Simulation summary

[LDA] ordered Sn0.25Ge0.75 in #156: lowest Γ-point phonon frequency excluding acoustic modes (imaginary reported as negative) = 36.70 cm^-1
[SevenNet-0 (machine-learned potential)] MgMoO4 in #63: lowest Γ-point phonon frequency excluding acoustic modes (imaginary reported as negative) = 100.8 cm^-1
[PBE] BaHgTe2 in #166: lowest Γ-point phonon frequency excluding acoustic modes (imaginary reported as negative) = 25.04 cm^-1
[r2SCAN] ordered Al0.2Sc0.8N in #87: lowest Γ-point phonon frequency excluding acoustic modes (imaginary reported as negative) = -86.23 cm^-1
[PET-OMat-S (machine-learned potential)] SnSi7C5Ge3 in #6: lowest Γ-point phonon frequency excluding acoustic modes (imaginary reported as negative) = 46.20 cm^-1
[PBE] nitratine (NaNO3), at 1.5 gigapascals: lowest Γ-point phonon frequency excluding acoustic modes (imaginary reported as negative) = 68.16 cm^-1, mean electronic dielectric constant ε_∞ = 2.267, orientationally averaged refractive index in the long-wavelength limit = 1.506, linear birefringence (e-ray index minus o-ray index) = -0.232 [experimental value: NaNO3 (nitratine, R-3c) at ambient pressure: refractive index 1.5 (at 589 nm, mean refractive index); NaNO3 (nitratite, R-3c) at ambient pressure: size of the birefringence 0.251 (at 589 nm, uniaxial negative)]
[MACE-MPA-0 (machine-learned potential)] Mn2FePtNi12 in #47: lowest Γ-point phonon frequency excluding acoustic modes (imaginary reported as negative) = 111.4 cm^-1
[PBE] ScInN2 in C2/m: lowest Γ-point phonon frequency excluding acoustic modes (imaginary reported as negative) = 119.2 cm^-1
[PET-OMat-S (machine-learned potential)] B3 ZnO, uniaxial strain ∥ [111]: +3%: lowest Γ-point phonon frequency excluding acoustic modes (imaginary reported as negative) = 349.8 cm^-1
[vdW-DF-cx] ScY2AlN4 in #65: lowest Γ-point phonon frequency excluding acoustic modes (imaginary reported as negative) = -206.2 cm^-1
[BKS (force field)] α-quartz SiO2 in #154, (0001) in-plane biaxial strain of -1%: lowest Γ-point phonon frequency excluding acoustic modes (imaginary reported as negative) = 174.1 cm^-1
[rigid-ion Morse (force field)] CaZn3O4 in #156: lowest Γ-point phonon frequency excluding acoustic modes (imaginary reported as negative) = 41.12 cm^-1
[PBEsol] ordered Ga0.2Al0.8Sb in #44, (100) in-plane biaxial strain of -0.75%: lowest Γ-point phonon frequency excluding acoustic modes (imaginary reported as negative) = 48.19 cm^-1
[PET-MAD-S 1.6 (machine-learned potential)] NbTaSiGe in #47: lowest Γ-point phonon frequency excluding acoustic modes (imaginary reported as negative) = -90.02 cm^-1
[MACE-MPA-0+D3(BJ) (machine-learned potential)] monoclinic NiP2 in #15, (100) in-plane biaxial strain of -0.8%: lowest Γ-point phonon frequency excluding acoustic modes (imaginary reported as negative) = 166.7 cm^-1
[EAM (force field)] hcp Ag, +1% axial strain along [0001] at fixed cross-section: lowest Γ-point phonon frequency excluding acoustic modes (imaginary reported as negative) = 59.35 cm^-1